Computed values

Compound & Space group & System & Method & Result \\
\hline
CClF$_{3}$ & Cmc2$_{1}$, no. 36 & at 2 GPa & HSE06+D3 & calculated E$_{gap}$ 8.8 eV \\
BiYO$_{2}$I$_{2}$ & P4mm, no. 99 & biaxially strained by +3% in the (001) plane, cell otherwise fixed & DFT-LDA & calculated lowest direct band-gap energy E$_{dir}$ 1.921 eV \\
BiRb$_{2}$Cs & Fm$\bar{3}$m, no. 225 & - & PET-OMat-S (machine-learned potential) & formation energy -0.3 eV/atom \\
B19 IrW & Pmma, no. 51 & - & DFT (r2SCAN) & distance from W to its farthest first-shell neighbor 2.801 Å \\
CaBaSe$_{2}$ & P6$_{3}$/mmc, no. 194 & - & HISS & calculated lowest direct band-gap energy E$_{dir}$ 3.736 eV \\
Ga$_{2}$Lu$_{2}$SiGe$_{3}$O$_{14}$ & C2/m, no. 12 & - & r2SCAN+D3(BJ) & average volume per atom 10 Å3/atom \\
ScYGe$_{2}$O$_{7}$ & C2, no. 5 & - & DFT (PBEsol) & average volume per atom 13 Å3/atom \\
BaRuSb & P4/nmm & - & PBEsol+DMFT & long-time d-shell moment in the paramagnet (maximum over sites) 0.073 μ_B; largest instantaneous d-electron local moment 1.438 μ_B; quasiparticle mass renormalization 1.078 \\